Task: estimate the PBE+U result for CsNiMo$_{2}$O$_{8}$ (cesium nickel molybdenum oxide) [P-3].
Answer: largest spin moment on one atom 1.650 μB

Task: estimate the PBEsol result for BeZn$_{3}$S$_{4}$ (beryllium zinc sulfide) [P3m1].
Answer: volume 18.0 Å³/atom

Q: What does PBE give for Nb3MoCN3 [Pmm2]?
A: The energy of formation is -0.72 eV/atom.

Q: What does SevenNet-l3i5 (machine-learned potential) give for CoAuAs4 [C2/m] (remark: doubtful: it includes the strain energy of another functional's geometry)?
A: The energy of formation is 0.05 eV/atom.

Task: estimate the PBEsol result for TiTa$_{4}$VC$_{4}$ (titanium tantalum vanadium carbide) [C2/m].
Answer: volume 11.9 Å³/atom

Task: estimate the PBE+D3(BJ) result for In$_{3}$Al$_{2}$As$_{3}$Bi$_{2}$ [R3m].
Answer: energy of formation -0.06 eV/atom

Q: What does PBEsol give for Ca4PdO6 [R-3c] (remark: doubtful: it includes the strain energy of another functional's geometry)?
A: The energy of formation is -2.40 eV/atom.

Q: What does PBEsol give for PbMg$_{5}$S$_{2}$Se$_{4}$ [Cm]?
A: The calculated smallest direct gap is 1.953 eV.

Q: What does HSEsol give for Mg$_{6}$S$_{3}$SeTe$_{2}$ [P3m1]?
A: The calculated smallest direct gap is 2.272 eV.

Task: estimate the PBEsol result for LaRu3Pb2 [P6/mmm] (at 6 GPa).
Answer: lattice constant a 5.708 Å, lattice constant c 4.194 Å, density 12.02 g/cm³, mean distance to the nearest neighbour 2.772 Å, shortest distance from Ru to its first shell of neighbours 2.667 Å and longest distance from Ru to its first shell of neighbours 2.854 Å

Q: What does r2SCAN give for TaRuO$_{4}$ (tantalum ruthenium oxide) [Cmmm] (remark: doubtful: it includes the strain energy of another functional's geometry)?
A: The energy of formation is -2.13 eV/atom.

Task: estimate the PBEsol result for LaYAl$_{2}$O$_{6}$ (lanthanum yttrium aluminum oxide) [I-42m].
Answer: hole mass (harmonic mean over directions) 1.074 m_e